First-principles data

compound  case  theory  remark  homogeneous-switching coercive field from the path's steepest slope, forward [MV/cm]  intrinsic coercive field for backward switching, from the steepest slope of the energy path [MV/cm]
Ti-doped polar orthorhombic Hf0.75Zr0.25O2 (Pca2₁) with Ti on 6.25% of cation sites  stress-free, one quasi-random Hf23Zr7Ti2O64 cell, uniform polarization reversal with the polar and spacer layers swapping roles  r2SCAN  the same calculation in r2SCAN+rVV10 missed its lab check; another path to the same state is lower; real films switch at far lower fields  14.1  13.1
polar orthorhombic (Pca21) ZrO2 with uncompensated vacancies on 1.56% of the O sites  (001) film at 0% biaxial strain, Zr32O63 cell, uniform polarization reversal with the polar and spacer layers swapping roles  PBEsol  the same calculation in r2SCAN+rVV10 missed its lab check; real films switch at far lower fields  11.1  9.2
Y-doped polar orthorhombic HfO2 (Pca2₁) with Y on 6.25% of cation sites and charge-compensating vacancies on 1.56% of O sites  (111) film at -2% biaxial strain, one quasi-random Hf30Y2O63 cell, uniform polarization reversal with the polar and spacer layers swapping roles  r2SCAN  the same calculation in r2SCAN+rVV10 missed its lab check; real films switch at far lower fields  11.2  10.1
wurtzite Al0.67Sc0.33N with Zn on 4.17% of the cation sites and Hf on 4.17% of the cation sites  stress-free, one quasi-random Al28Sc16Hf2Zn2N48 cell, uniform polarization reversal through the layered hexagonal structure  PBEsol  the same calculation in r2SCAN+rVV10 missed its lab check; real films switch at far lower fields  6.2  5.3
polar orthorhombic (Pca21) Hf0.5Zr0.5O2 with Gd on 12.5% of the cation sites and compensating vacancies on 3.12% of the O sites  (001) film at -2% biaxial strain, one quasi-random Hf14Zr14Gd4O62 cell, uniform polarization reversal with oxygen crossing the cation planes, through Pbcm  PBEsol  the same calculation in r2SCAN+rVV10 missed its lab check; real films switch at far lower fields  20.8  15.6
Sc-doped polar orthorhombic Hf0.25Zr0.75O2 (Pca2₁) with Sc on 6.25% of cation sites and charge-compensating vacancies on 1.56% of O sites  stress-free, one quasi-random Zr23Hf7Sc2O63 cell, uniform polarization reversal with oxygen crossing the cation planes, through Pbcm  r2SCAN+rVV10  this method missed its lab check; real films switch at far lower fields  15.9  15.5
Y-doped polar orthorhombic Hf0.25Zr0.75O2 (Pca2₁) with Y on 6.25% of cation sites and charge-compensating vacancies on 1.56% of O sites  stress-free, one quasi-random Zr23Hf7Y2O63 cell, uniform polarization reversal with oxygen crossing the cation planes, through Pbcm  r2SCAN  the same calculation in r2SCAN+rVV10 missed its lab check; real films switch at far lower fields  16.8  16.2
wurtzite-type AlN with zinc substituted on 16.7% and hafnium on 16.7% of the cation sites  (0001) film at 0% biaxial strain, one quasi-random Al32Zn8Hf8N48 cell, uniform polarization reversal through the layered hexagonal structure  PBEsol  the same calculation in r2SCAN+rVV10 missed its lab check; real films switch at far lower fields  24.9  24.8
wurtzite ZnO with Na on 8.33% of the cation sites and In on 8.33% of the cation sites  stress-free, one quasi-random Zn40Na4In4O48 cell, uniform polarization reversal through the layered hexagonal structure  PBEsol  the same calculation in r2SCAN+rVV10 missed its lab check; real films switch at far lower fields  13.1  11.1
wurtzite-type Al0.67Sc0.33N with magnesium substituted on 2.08% and silicon on 2.08% of the cation sites  stress-free, one quasi-random Al30Sc16SiMgN48 cell, uniform polarization reversal through the layered hexagonal structure  r2SCAN  the same calculation in r2SCAN+rVV10 missed its lab check; real films switch at far lower fields  13.6  13.1
Ti-doped polar orthorhombic ZrO2 (Pca2₁) with Ti on 12.5% of cation sites  (111) film at 0% biaxial strain, one quasi-random Zr28Ti4O64 cell, uniform polarization reversal with the polar and spacer layers swapping roles  r2SCAN+rVV10  this method missed its lab check; real films switch at far lower fields  7.7  7.6
Pca2₁ HfO2 with Sr on 3.12% and Mo on 3.12% of the cation sites  stress-free, one quasi-random Hf30SrMoO64 cell, uniform polarization reversal with the polar and spacer layers swapping roles  r2SCAN+rVV10  this method missed its lab check; another path to the same state is lower; real films switch at far lower fields  11.8  12.8